Compound	Space group	Functional	Result	expt.
Al2 Pd5 Sc1	I4/mmm, tetragonal	DFT (r2SCAN)	crystallographic density D<sub>x</sub> 8.77 g/cm^3; E<sub>hull</sub> (compound itself excluded from the hull) -47 meV/atom; cohesive energy (E<sub>coh</sub>) 4.91 eV per atom; electronic DOS g(E<sub>F</sub>) 0.23 per eV per atom	-
neodymium oxide	P-3m1, trigonal	DFT (r2SCAN)	crystallographic density D<sub>x</sub> 7.21 g/cm^3; E<sub>hull</sub> (compound itself excluded from the hull) 6 meV/atom	density 7.24 g/cm³ (hexagonal, 298 K)
sulvanite-type copper vanadium selenide	-	DFT (r2SCAN)	crystallographic density D<sub>x</sub> 5.32 g/cm^3; E<sub>hull</sub> (compound itself excluded from the hull) -126 meV/atom; cohesive energy (E<sub>coh</sub>) 3.89 eV per atom	-
Be2 Dy1 Pd3	P6/mmm, hexagonal	DFT (r2SCAN)	crystallographic density D<sub>x</sub> 9.36 g/cm^3; E<sub>hull</sub> (compound itself excluded from the hull) 21 meV/atom; electronic DOS g(E<sub>F</sub>) 0.32 per eV per atom	-
α-cuprous aluminum tetrachloride	-	r²SCAN+rVV10	crystallographic density D<sub>x</sub> 2.75 g/cm^3; cohesive energy (E<sub>coh</sub>) 3.63 eV per atom	-
N3 Nb1 O1 Sr3	R3m, rhombohedral	r²SCAN+rVV10	crystallographic density D<sub>x</sub> 5.04 g/cm^3; E<sub>hull</sub> (compound itself excluded from the hull) 148 meV/atom; cohesive energy (E<sub>coh</sub>) 5.35 eV per atom	-
β-selenium dioxide	-	r²SCAN+rVV10	crystallographic density D<sub>x</sub> 4.41 g/cm^3; E<sub>hull</sub> (compound itself excluded from the hull) -194 meV/atom; cohesive energy (E<sub>coh</sub>) 3.55 eV per atom	SeO2 (selenolite, tetragonal, P42/mbc): density 4.161 g/cm³ (299 K, X-ray diffraction)
Al3 B8 Tc1	Fmmm, orthorhombic	DFT (r2SCAN)	crystallographic density D<sub>x</sub> 4.37 g/cm^3; E<sub>hull</sub> (compound itself excluded from the hull) 77 meV/atom; electronic DOS g(E<sub>F</sub>) 0.06 per eV per atom	-
B3 magnesium selenide	-	DFT (r2SCAN)	crystallographic density D<sub>x</sub> 3.26 g/cm^3; E<sub>hull</sub> (compound itself excluded from the hull) 5 meV/atom; cohesive energy (E<sub>coh</sub>) 3.59 eV per atom	MgSe (phase not stated): cohesive energy 662 kJ/mol, or 3.43 eV per atom (heats of formation); MgSe (rock salt, Fm-3m): density 4.21 g/cm³
Ca1 N4 Ti3	C2/m, monoclinic	DFT (r2SCAN)	crystallographic density D<sub>x</sub> 4.76 g/cm^3; cohesive energy (E<sub>coh</sub>) 6.14 eV per atom; electronic DOS g(E<sub>F</sub>) 0.321 per eV per atom	-
Na2BaUOS4	P4/mmm	DFT (r2SCAN)	crystallographic density D<sub>x</sub> 4.42 g/cm^3; E<sub>hull</sub> (compound itself excluded from the hull) 157 meV/atom; cohesive energy (E<sub>coh</sub>) 4.55 eV per atom	-
Br4 Cl1 K1	Cmcm, orthorhombic	r²SCAN+rVV10	crystallographic density D<sub>x</sub> 3.00 g/cm^3; cohesive energy (E<sub>coh</sub>) 2.04 eV per atom	-
Ta6 Ti1 W1	Pm-3, cubic	r²SCAN+rVV10	crystallographic density D<sub>x</sub> 15.41 g/cm^3; E<sub>hull</sub> (compound itself excluded from the hull) 53 meV/atom; cohesive energy (E<sub>coh</sub>) 7.90 eV per atom; electronic DOS g(E<sub>F</sub>) 0.56 per eV per atom	-
MgPdSb	P63mc	DFT (r2SCAN)	crystallographic density D<sub>x</sub> 6.75 g/cm^3; E<sub>hull</sub> (compound itself excluded from the hull) 61 meV/atom; cohesive energy (E<sub>coh</sub>) 3.39 eV per atom; electronic DOS g(E<sub>F</sub>) 0.41 per eV per atom	-
F5 Hg3 Rh1 Se2	C2/m, monoclinic	r²SCAN+D4	crystallographic density D<sub>x</sub> 7.82 g/cm^3; E<sub>hull</sub> (compound itself excluded from the hull) 39 meV/atom	-
β-arsenic telluride	R-3m, rhombohedral	vdW-DF3-opt2	crystallographic density D<sub>x</sub> 6.31 g/cm^3; E<sub>hull</sub> (compound itself excluded from the hull) -6 meV/atom	As2Te3 (monoclinic, C2/m): density 6 g/cm³ (single crystal, 293 K)